Simulation summary

We ran HSE06 on Rb4ZnCdSiSn (No. 8) and found that its formation energy is -0.09 eV per atom.